Simulation summary

With r2SCAN+rVV10, we obtain for Li2BeSnTe4 (#6) a net spin moment of 0.00 Bohr magnetons per atom. With r2SCAN+rVV10, we obtain for NaBi3S4 (#221) a net spin moment of 0.00 Bohr magnetons per atom.